Compound & Symmetry & Functional & Remark & Energy of mixing from LaOI and YOI in the P4/nmm structure [meV/atom] \\
\hline
LaY$_3$O$_4$I$_4$ & I4mm & HSE03 & doubtful: it includes the strain energy of another functional's geometry & 10.62 \\